Computed values

PBE+rVV10L gives a (100)-oriented film of intermetallic CoFe (thickness ≈ 8 Å, Pt substituted for the outermost Fe) (remark: doubtful) a spin polarization near the Fermi level of -64.86 %. PBEsol predicts that a full-Heusler FeCo2Ge(110) slab (t_film = 6.0 Å) has a spin polarization near the Fermi level of -19.78 % and a maximum spin magnetic moment on a single atom of 2.865 Bohr magnetons. PBEsol gives an intermetallic MnFeCoNi(110) slab (space group Pmm2) (t_film = 4.0 Å) a spin polarization near the Fermi level of -55.34 % and a maximum spin magnetic moment on a single atom of 3.592 Bohr magnetons. vdW-DF-cx predicts that a (100)-oriented film of intermetallic TaMo (thickness ≈ 10 Å, W substituted for the outermost Ta) (remark: doubtful) has a spin polarization near the Fermi level of -7.79 % and a maximum spin magnetic moment on a single atom of 0.387 Bohr magnetons.